First-principles data

amorphous InGaZnO₄ surface with OH at an areal density of 6.9 nm⁻², N atom (in C4H13N2OZr; bonded to 2 C and Zr) of the adsorbed product of the step O-Zr(NMe2)3* + H2O → O-Zr(NMe2)2(OH)* + HNMe2 (earlier: Zr(NMe2)4 binds at O-H and loses NMe2 as HNMe2), coverage 0.86 per nm²
functional: HSE06 ΔSCF on r2SCAN+rVV10 geometries
remark: not checked against measurements; one small patch, and a learned potential made the glass; the surface is metastable, as it has a lower form; the product may have lower forms
core-level shift (CLS) of N 1s relative to N with 2 C and one Zr as bonded neighbours in the isolated Zr(NMe2)4 molecule: -0.26 eV

cubic yttrium oxide, complex formed by an oxygen-site vacancy and substitutional germanium on the yttrium site (V(O)–Ge(Y)), charge -2, spin 1/2, on the Y site with 6 O at a mean 2.28 Å, about C1 symmetry, nucleus: Y with 5 O at 2.20 to 2.36 Å and 1 Ge at 2.94 Å, 2.94 Å from the atom with the most spin
functional: PBEsol on HSE06 geometries
remark: the isotropic part lacks core polarization
⁸⁹Y isotropic hyperfine coupling constant: -47.0 MHz
⁸⁹Y uniaxial hyperfine constant (A∥ − a_iso)/2: -3.45 MHz

reaction Hf(N(CH3)2)3(Cp)* + H* → Hf(N(CH3)2)3* + CpH* on Si-terminated HfSi(210) (axes b < c < a)
functional: RPBE//rev-vdW-DF2
remark: the path may rise further; only an estimate, as no saddle converged
activation energy relative to the separately adsorbed reactants: 0.59 eV

wurtzite GaN [P63mc], Mn on Ga's site next to interstitial F, charge 0, spin 3/2, about Cs symmetry, nucleus: Ga with 4 N at 1.94 to 1.98 Å, 3.22 Å from the atom with the most spin, mean of 2 alike
functional: hybrid DFT (HSE06)
remark: the isotropic part lacks core polarization
Fermi contact term for ⁶⁹Ga: 19.2 MHz
axial hyperfine coupling constant b of ⁶⁹Ga (with A∥ = a + 2b): 1.14 MHz